First-principles data

the calcium zinc oxide CaZn3O4 (space group Cm) was studied in AFQMC on cohesion (with the RPA's size correction), where its cohesive energy from auxiliary-field quantum Monte Carlo equals 4.10 eV/atom and its relative correlation contribution to the cohesive energy equals 38 %. GeBO2 (space group C2) was studied in AFQMC on cohesion (with the RPA's size correction), where its cohesive energy from auxiliary-field quantum Monte Carlo equals 5.67 eV/atom and its relative correlation contribution to the cohesive energy equals 31 %.